a (010)-oriented CuZn3Ga surface (space group Cmcm, orthorhombic) (11.5 Å film) was studied in HISS (remark: doubtful), where its density of states within about 0.2 eV of the Fermi level equals 0.243 states/eV per atom.